Simulation summary

Within HSE06, P substituting for O in monoclinic hafnium oxide (P2_1/c, No. 14) (charge 0, spin 1/2, on the O site with 3 Hf at a mean 2.08 Å, about C1 symmetry, nucleus: O with 3 Hf at 2.06 to 2.15 Å, 3.12 Å from the atom with the most spin) (remark: this charge is never the stable one) is found to have a principal component of A(¹⁷O) with the smallest absolute value of -5.46 MHz, an intermediate-magnitude principal value of the ¹⁷O hyperfine tensor of -5.67 MHz, a ¹⁷O A-tensor eigenvalue of largest magnitude of -15.0 MHz and a core spin-polarisation contribution to A_iso(¹⁷O) of 2.38 MHz.
B substituting for Si paired with N substituting for O in α-quartz silica (P3_221, No. 154) (charge 0, spin 1, about C1 symmetry, nucleus: O with 2 Si at 1.59 to 1.62 Å, 2.63 Å from the atom with the most spin) was studied in HSE06 (remark: the ground state is unsure; HSE06, which gave the structure, may spread the hole too far), where its principal component of A(¹⁷O) with the smallest absolute value equals -4.33 MHz, its intermediate-magnitude principal value of the ¹⁷O hyperfine tensor equals -5.25 MHz, its ¹⁷O A-tensor eigenvalue of largest magnitude equals -12.0 MHz and its core spin-polarisation contribution to A_iso(¹⁷O) equals 1.98 MHz.
Within HSE06, Cl substituting for O paired with a missing Al atom in alpha-alumina (R-3c, No. 167) (charge -1, spin 1/2, about C1 symmetry, nucleus: O with 3 Al at 1.88 to 1.95 Å, with the most spin) is found to have a principal component of A(¹⁷O) with the smallest absolute value of 62.9 MHz, an intermediate-magnitude principal value of the ¹⁷O hyperfine tensor of 63.3 MHz, a ¹⁷O A-tensor eigenvalue of largest magnitude of -301 MHz and a core spin-polarisation contribution to A_iso(¹⁷O) of 102 MHz.